First-principles data

1. Mg3CdTe4 [P-43m], interstitial Co, an ordered alloy: r2SCAN+rVV10 with HSE06 band edges (remark: a lower state may be missing; spin-orbit coupling matters here, and is left out; less sure for a partly filled d or f shell; the host's gap may be too narrow) (2+/+) CTL above the VBM 0.67 eV, (2+/+) CTL below the CBM 2.08 eV, (+/−) CTL above the VBM 2.39 eV, (+/−) CTL below the CBM 0.37 eV
2. 4H-silicon carbide, As_Si-V_Si pair, hk configuration on the Si sublattice, M = 3 μB (q = 0) and 2 μB (q = -1), metastable geometry in the -1 charge state: DD-r2SCAN (remark: the same atoms are lower as another defect; the spin is unsure) (0/−) CTL above the VBM 2.08 eV, (0/−) CTL below the CBM 1.42 eV
3. bixbyite In2O3 [Ia-3], Mg on In's site next to Sn on In's site, in its lowest form at each charge: DD-r2SCAN (remark: not checked against measurements) (+/0) CTL above the VBM 1.01 eV, pressure coefficient of ε(+1/0) − EV -7 meV/GPa, d[EC − ε(+1/0)]/dP 42 meV/GPa
4. Ni interstitial defect in hydrogenated amorphous silicon nitride with excess Si (SiN:H, 13 at.% H), mean of per-cell minimum-energy sites: r2SCAN+rVV10 on r2SCAN geometries (remark: not checked against measurements; the glass is a bond-switching model; inside a band) (2+/+) CTL above the VBM -0.14 eV
5. ordered Hf0.5Zr0.5O2 [Pc], F_O-H_i pair, O site, CN = 1 Hf + 2 Zr, ⟨d⟩ = 2.11 Å, M = 1 μB (q = -1) and 0 μB (q = -2): DD-r2SCAN (remark: one charge is never the lowest (negative U)) (−/2−) CTL above the VBM 5.43 eV, (−/2−) CTL below the CBM 0.90 eV
6. diamond-cubic germanium, C_Ge-P_Ge pair, spin-polarized, total moment 0 μB at charge state +1 and 1 μB at charge state 0: HISS (remark: the pair isn't bound at some charges; this method missed its lab check) (+/0) CTL above the VBM 0.42 eV, (+/0) CTL below the CBM 0.64 eV
7. wurtzite GaN [P63mc], Zn on Ga's site next to a vacancy of N, net spin 0 μB at charge +2 and 1 μB at charge +1: r2SCAN (remark: one charge is never the lowest (negative U); this method missed its lab check) (2+/+) CTL above the VBM 0.38 eV, (2+/+) CTL below the CBM 1.98 eV
8. m-hafnia, In_Hf-H_i pair, M_tot = 1 μ_B at q = -1, M_tot = 0 μ_B at q = -2, metastable state at q = -1: DD-r2SCAN (remark: one charge is never the lowest (negative U); the pair isn't bound at some charges) (−/2−) CTL above the VBM 3.39 eV, (−/2−) CTL below the CBM 3.19 eV